DFT results

With r2SCAN+rVV10, we obtain for a surface W atom (bonded to 10 W, and to C of the adsorbate; level with the adsorbate-free surface's top heavy atom) beside the adsorbed product of the step GaMe3 → GaMe2* + Me* on bare W(110) surface (surface coverage 0.88 nm⁻²) (remark: the product may have lower forms) a shortest W–W bond length of 2.68 angstrom, a longest W–W bond length of 3.16 angstrom and a length of the W-C bond to the adsorbed species of 2.27 angstrom.